Calculated properties

reaction Ir(EtCp)(chd)* + O* → Ir(cyclo[C(CHCH3)CHCHCHCH])(chd)* + OH* on Ir(211) precovered with 7.7 O per nm², 1.82 nm² cell, chd: 1,3-cyclohexadiene; harmonic transition-state theory on r²SCAN+rVV10//rev-vdW-DF2 (remark: the same calculation in rev-vdW-DF2 missed its lab check on clean surfaces' barriers; an adsorbate's ring lies on the surface, and has nearly left its metal; may be too fast, as any rise to the separated fragments isn't counted); log10 k_fwd (s⁻¹ per site, unit coverages) at 200 °C: -6.6; log10 k_fwd (s⁻¹ per site, unit coverages) at 300 °C: -3.1; log10 k_fwd (s⁻¹ per site, unit coverages) at 400 °C: -0.7